DFT results

near-interface oxygen vacancy in a-Al₂O₃/a-In₃GaZn₂O₈, d = 2.3 Å from interface 1 into a-In₃GaZn₂O₈, first shell 2 Ga / 1 Zn, E_F = E_V (a-In₃GaZn₂O₈), μ ref. O₂ molecule by r2SCAN meta-GGA (remark: one site in one model; includes a wider rearrangement of the stack; not converged with the cell's size; a lower structure may be missing; not checked against measurements) → formation energy of the defect with charge q = +2 -0.01 eV
gaseous IrO2Br2⁻, singlet, anion of: dibromodioxoiridium by ωB97X-D3(BJ) → energy of zero-point vibrations 0.203 eV, lowest harmonic vibrational frequency 61 cm⁻¹, maximum harmonic vibrational wavenumber 1077 cm⁻¹
gaseous SiMe(vinyl), name: methyl(vinyl)silicon by ωB97X-D3(BJ) → smallest silicon–carbon internuclear separation (central atom to ligand) 1.877 Å, longest Si–C distance from the central atom to a ligand 1.897 Å, θ(C–Si–C) 99 degrees
a-Si₃N₄ with an areal density of 4.3 per nm² for NH₂ and 4.3 per nm² for NH, reaction NH2* + OctPO3H2 → C8H18O3P* + NH3 (OctPO3H2 = octylphosphonic acid), 2.33 nm² surface unit cell, gas-phase pressure of 10 Pa by transition-state theory on HSE06-D3(BJ)//r2SCAN+rVV10 (remark: not checked against measurements; its edge-sharing tetrahedra may be unusually reactive; one patch of a glass that a learned potential made; other bonds change too; the slab has a lower form; with estimated vibrations) → activation energy from the local Arrhenius slope for gaseous product desorption at 250 °C 0.81 eV, log10 of the desorption rate constant of the gaseous product in s⁻¹ at 250 °C 8.5
zinc-blende GaP (F-43m), vacancy on P's site, [defect] = 1×10²⁰ cm⁻³, q = +3, ignoring scattering from mobile carriers by r2SCAN + T-matrix and Boltzmann transport (remark: this method missed its lab check on dopants that give free carriers; the defect's scattering is probably a little low; a lower structure may have been missed; this charge state may not be the stable one) → reduction in lattice thermal conductivity at 300 K 74 %, excess thermal resistivity at 300 K 27 m K/kW
amorphous InGaZnO4 of low density (5.24 g/cm³), Ga atom (bonded to 4 O; 4.00 Å from the defect) at an O vacancy (charge 0; the missing O was bonded to 2 Ga and 2 Zn; nearest metals Ga at 1.5 Å, Ga at 1.6 Å, Zn at 2.5 Å, Zn at 3.3 Å and Zn at 3.6 Å) by r2SCAN meta-GGA (remark: such values missed their lab check; a learned potential made the glass) → ⁷¹Ga NMR quadrupolar coupling parameter C_Q 21.8 MHz, quadrupolar asymmetry 0.64
B segregated interstitially to the Σ9 (114)[1-10] STGB in bcc Mo, 0.21 nm² of boundary per B atom, tensile test along the boundary normal at T = 0 K, in-plane lattice constants held fixed, 36-site bicrystal, shortest in-plane dimension 4.5 Å, boundary separation 14 Å by r2SCAN meta-GGA (remark: not checked against measurements) → segregation-induced change in ideal GB tensile strength relative to the clean GB 47.5 %
the reaction AlH3(N(CH3)3)* → AlH2(N(CH3)3)* + H* on Al-terminated θ-CuAl2(001) precovered with 1.1 dmap per nm², 1.83 nm² cell, dmap: 1-dimethylamino-2-propoxide by harmonic transition-state theory on rev-vdW-DF2 (remark: this method missed its lab check on clean surfaces' barriers; the surface itself rearranges; may be too fast, as any rise to the separated fragments isn't counted) → base-10 logarithm of the forward reaction rate constant in s⁻¹ at 200 °C 8.2, base-10 logarithm of the forward reaction rate constant in s⁻¹ at 300 °C 9.1, base-10 logarithm of the forward reaction rate constant in s⁻¹ at 400 °C 9.8, log10(reaction probability per collision from the gas) at 300 °C, site blocking by the layer ignored 0.0
H interstitial in amorphous In-Zn-O (In:Zn = 5:1), -1 charge state, H–In bond lengths 1.98 Å and 2.02 Å, shortest H···O distance 2.46 Å by r2SCAN meta-GGA (remark: a learned potential made the glass; this method's wavenumbers just missed their lab check) → largest harmonic wavenumber of the hydrogen vibrations 1242 cm⁻¹, Bader charge of H -0.48 e
O-precovered Ru(0001) (0.25 ML, hcp sites, 2×2), C atom (in C9H9O3Ru; bonded to 2 H, C and Ru; C-C 1.42 Å, C-Ru 2.25 Å) of the adsorbed product of the step Ru(dmbd)(CO)3 → C9H9O3Ru* + H* (Ru(dmbd)(CO)3 dissociates at a C-H bond of one of the diene's methyls; dmbd = 2,3-dimethylbutadiene), surface coverage 0.99 nm⁻² by PBEsol ΔSCF on r2SCAN+rVV10 geometries (remark: its lab check passed, but had no case like this; the product may have lower forms) → C 1s XPS peak position on a Fermi-referenced binding-energy scale calibrated with one measured line 284.46 eV
Cl adatom defect in free-standing monolayer WSe₂ (2H phase) by HSE06 hybrid DFT (remark: such values missed their lab check) → E(+1/0) - E_VBM -0.11 eV, E_CBM - E(+1/0) 2.18 eV, ε(+1/0) vs. vacuum -5.58 eV, E(0/−1) - E_VBM 0.80 eV, E_CBM - E(0/−1) 1.28 eV, ε(0/-1) vs. vacuum -4.67 eV
monoclinic HfO₂, pair made of nitrogen in an interstitial position and hydrogen in an interstitial position, charge state +2 by r2SCAN meta-GGA → QTAIM charge of a single O atom 3.9 Å away from the defect centre -1.33 e, QTAIM charge of a single O atom 4.2 Å away from the defect centre -1.33 e
the reaction 6 Al(C2H5)3(g) + 1/2 [ScCl3]2(g) → Al3Sc(s) + 3 Al(C2H5)2Cl(g) + 12 C2H4(g) + 6 H2(g) by ωB97M-V with measured sublimation enthalpies and rev-vdW-DF2's formation energy of the solid (remark: this method missed its lab check) → ΔH_r at 298 K 9.62 eV
hexagonal La2O3 (P-3m1), interstitial Mo by HSE06 hybrid DFT (remark: a lower state may be missing; this method missed its lab check on levels) → zero-phonon transition energy for electron capture by the q = +4 defect 3.07 eV, d_FC (electron capture, initial charge state +4) 2.49 eV, avg. phonon energy (e⁻ capture at q = +4) 36 meV, lower bound on the Huang–Rhys factor S for electron capture in charge state +4 69.0, classical electron capture barrier for charge state +4 0.03 eV
gas-phase reaction Ti(CH3CH(CH3)O)4 → Ti(CH3CH(CH3)O)3(CH3) + CH3CHO by rev-vdW-DF2//PBE0-D3(BJ) (remark: the same calculation in ωB97M-V missed its lab check on main-group barriers) → one-step enthalpy of activation, 298 K 215.1 kJ mol⁻¹
gas-phase dissociative electron attachment e⁻ + Nb(NtBu)(NEt2) → Nb(NEt2)⁻ + NtBu by B2GP-PLYP-D3(BJ)//ωB97X-D3(BJ) (remark: not checked against measurements; a ground state's spin is unsure; spin-contaminated) → thermochemical threshold E_th(0 K) 5.02 eV
an isolated pair of neutral B and Mn atoms, lowest electronic state found, classical scattering by the repulsive part of the potential, B striking Mn at rest, by laboratory energy by scalar-relativistic r2SCAN (remark: not checked against measurements) → nuclear stopping cross section at 120 eV 57.8 eV Å², nuclear stopping cross section at 359 eV 97.9 eV Å², nuclear stopping cross section at 1197 eV 141 eV Å², nuclear stopping cross section at 3590 eV 169 eV Å²
zinc-blende InP, vacant indium site, charge -2, spin 1/2, about C3v symmetry, nucleus: In with 4 P at 2.53 to 2.60 Å, 6.37 Å from the atom with the most spin, mean of 3 alike by HSE06 hybrid DFT (remark: the isotropic part lacks core polarization) → Fermi contact hyperfine parameter a of ¹¹⁵In 28.4 MHz, ¹¹⁵In anisotropic HF coupling A_aniso (A∥ = A_iso + 2A_aniso) 2.96 MHz
reaction CH₃I(g) → CH₃(g) + I(g) by B2GP-PLYP-D3(BJ)//ωB97X-D3(BJ) (remark: not checked against measurements) → BDE(0 K) 2.28 eV
W (Im-3m), interstitial H at the 1/2⟨111⟩ edge dislocation, b = 1/2⟨111⟩, line direction ⟨112⟩, slip plane (110), defect spacing of 7.7 Å along the line by DFT (PBEsol) → nearest-neighbor distance of H in the bulk 1.83 Å, Löwdin charge of H in the bulk -0.12 e
Cu₂Al₃ (P-3m1), copper-on-aluminum antisite, Wyckoff multiplicity 1, site symmetry -3m. by r2SCAN + dilute-defect thermodynamics with r2SCAN vibrations (remark: not checked against measurements) → log₁₀ of the thermal-equilibrium defect concentration per lattice site at 400 °C at exact stoichiometry -2.9, base-10 logarithm of the equilibrium number of defects per lattice site at 400 °C in off-stoichiometric material with 0.2 at.% excess aluminum -3.0, base-10 logarithm of the equilibrium number of defects per lattice site at 400 °C in off-stoichiometric material with 0.2 at.% excess copper -2.7
a-SiO₂ surface with OH coverage of 4.1 nm⁻², etch step (*O)3SiF + H2O(g) + H2O(g) → (*O)2SiF(OH) + *OH + H2O(g) (H2O breaking the Si-O back bond, with a second H2O as the proton's relay), central Si with r(Si–F) = 1.58 Å and r(Si–O) = 1.60, 1.61, 1.63 Å before reaction, scissile bond 1.61 Å, A_cell = 1.45 nm² by HSE06-D3(BJ)//r2SCAN+rVV10 with a CCSD(T) cluster correction (remark: r2SCAN+rVV10 missed its lab check on barriers; a higher saddle may lie on the way; one patch of a glass that a learned potential made; one site of one small amorphous model; other bonds change too; the reference surface relaxed to a lower form; the surface is metastable, as it has a lower form) → activation energy from the adsorbed state 1.10 eV, relative TS energy (separated reactants = 0) -0.01 eV, E(TS) − E(adsorbed products) 1.72 eV
Si dangling bond with two Ge back bonds and one O back bond near the interface between a HfO₂/SiO₂ stack and Si₀.₇₅Ge₀.₂₅(001) strained to the Si lattice constant, 0.4 Å into the Si0.75Ge0.25 from interface 4, the lower (001) face of Si0.75Ge0.25 against SiO2, total charge 0, reaction: Si-H + NH3 → Si-NH2 + H2 by HISS (remark: one path at one site in one model; the molecule starts bonded to another atom; not checked against measurements) → ΔE_IS relative to a lone neutral passivated DB and NH₃ gas -1.43 eV
single Cu adatom at a B-type step on Cu(111) with 50% Zn in the edge row, at every other site by transition-state theory on PBEsol with r2SCAN+rVV10's prefactor (remark: the same calculation in r2SCAN+rVV10 missed its lab check on barriers; the added element's arrangement is assumed) → k_hop,down per path (T = 25 °C) 150 s⁻¹, k_hop,down per path (T = 100 °C) 16000 s⁻¹, k_hop,down per path (T = 250 °C) 3.5e+06 s⁻¹, k_hop,down per path (T = 400 °C) 6.9e+07 s⁻¹
aqueous N2H4, singlet; ligand, in any protonation state: hydrazine by B3LYP-D4/C-PCM with no outer waters → N–H bond length for the most positively charged H 1.021 Å, zero-point energy 139.0 kJ mol⁻¹
Tc–Rh pair (neutral atoms, isolated), lowest state found, E(AB) − E(A) − E(B) by scalar-relativistic CCSD(T) (remark: not checked against measurements; less sure, as one determinant describes the pair poorly) → interatomic potential at 1 Å 186.7 eV
the gas-phase dissociative ionization e⁻ + norbornadiene → C7H7⁺ (SMILES C1=CC2C=C[C]1C2) + H + 2 e⁻, parent molecule: bicyclo[2.2.1]hepta-2,5-diene by CCSD(T)//ωB97X-D3(BJ) → thermochemical threshold E_th(0 K) 11.98 eV
aqueous half-reaction [Mn(OH)2(H2O)4]⁺ + e⁻ ⇌ [Mn(OH)2(H2O)3] + H2O by LC-ωPBE-D3(BJ)/SMD//B3LYP-D4 with no outer waters and a literature proton hydration energy (remark: the same calculation in ωB97M-V/SMD missed its lab check; the method's mean absolute error on like measurements is 0.44 V) → standard reduction potential vs. SHE 0.42 V
loss of OH from Sc(OH)₂ to give Sc(OH) in the gas phase by CCSD(T)//ωB97X-D3(BJ) (remark: not checked against measurements) → BDE(0 K) 5.14 eV
Re (P6₃/mmc), Mo on Re's site at the I2 stacking fault on (0001) by PBEsol on r2SCAN geometries (remark: not checked against measurements) → E_seg at the site nearest the fault plane, negative for binding -0.201 eV
gas-phase reaction Al(CH3CH(CH3)O)(CH3)2 + cyclo[NHSiH2NHSiH2] → Al(cyclo[NSiH2NHSiH2])(CH3)2 + CH3CH(CH3)OH, second reactant: a molecular model of a silazane ring of two Si; surface modeled: silicon nitride by transition-state theory with Eckart tunneling on r2SCAN-D4//ωB97X-D3(BJ) (remark: not checked against measurements; a structure keeps a stray imaginary mode; overstated, as the saddle lies below the reactants) → base-10 logarithm of the limiting high-pressure rate constant k_∞ in cm³ molecule⁻¹ s⁻¹ at 100 °C -13.0, base-10 logarithm of the limiting high-pressure rate constant k_∞ in cm³ molecule⁻¹ s⁻¹ at 200 °C -12.3, base-10 logarithm of the limiting high-pressure rate constant k_∞ in cm³ molecule⁻¹ s⁻¹ at 300 °C -12.2, base-10 logarithm of the limiting high-pressure rate constant k_∞ in cm³ molecule⁻¹ s⁻¹ at 400 °C -12.6
ScAl7N8 (Cm), Mo on Al's site, an ordered alloy, on the 2a site with 4 N neighbours at a mean 1.91 Å by DD-RSH-CAM (remark: a charge may not be stable) → lowest stable charge state -2 e